With HSE03, we obtain for GaAl3As2P2 [P3m1] a computed band gap of 1.95 eV. With SevenNet-l3i5 (machine-learned potential), we obtain for Hf2Si [I4/mcm] a lowest optical phonon at the zone centre (negative if imaginary) of 63.59 cm⁻¹. With LDA, we obtain for H4SnNCl3 [R3] (at 1.5 gigapascals) a lowest optical phonon at the zone centre (negative if imaginary) of 58.09 cm⁻¹. Calculations on KHClI [Pm] with HSE06 yield an elastic Debye temperature of 105.7 K. With r2SCAN+D3(BJ), we obtain for SnBiSe3 [R-3] a computed smallest direct gap of 0.289 eV. With LAK, we obtain for Ga2SbS4 [I4/m] (remark: doubtful: a missing or small moment may come from starting with too little spin, or none) a density of states within about 0.2 eV of the Fermi level of 0.662 states/eV per atom. With MACE-MPA-0+D3(BJ) (machine-learned potential), we obtain for KNa4CuO2Se [P4/mmm] (ε_[001] = -3%, uniaxial) an energy relative to the unstrained cell of 4.792 meV/atom and a uniaxial stress, positive in tension of -2.651 GPa. With PBEsol, we obtain for Au4TeSe5 [I4/m] a density of states within about 0.2 eV of the Fermi level of 0.421 states/eV per atom. With PBEsol, we obtain for SrAl2Te4 [I422] ((001) in-plane biaxial strain of -0.75%) a volume of 31.6 Å³/atom. Calculations on In3AlN4 [P-43m] (under biaxial strain of +2% in the (001) plane, other dimensions fixed) with HSE06 yield a computed band gap of 1.33 eV. With r2SCAN, we obtain for MgCaPt2Al2 [P-3m1] a resistivity times mean free path, ρλ (along c) of 18.06 10⁻¹⁶ Ω m². With r2SCAN, we obtain for ZrAl2 [P6/mmm] (ε_[1-100] = -3%, uniaxial) a density of states within about 0.2 eV of the Fermi level of 0.344 states/eV per atom, a mean Fermi velocity of 6.944 10⁵ m/s and a uniaxial stress, positive in tension of -6.390 GPa. With PBEsol, we obtain for SbNbO4 [Cmc2_1] a highest zone-centre vibration of the computed cell of 873.1 cm⁻¹. Calculations on Sc2Ru2Al [Immm] with HSE06 yield a volume of 17.5 Å³/atom. With r2SCAN+D3(BJ), we obtain for BiAsTe3 [Cm] a lowest optical phonon at the zone centre (negative if imaginary) of 17.25 cm⁻¹. Calculations on In5PAs4 [I-4m2] ((001) in-plane biaxial strain of +1.2%) with SevenNet-l3i5+D3(BJ) (machine-learned potential) yield an energy relative to the unstrained cell of 1.773 meV/atom and a mean in-plane stress, positive in tension of 0.843 GPa.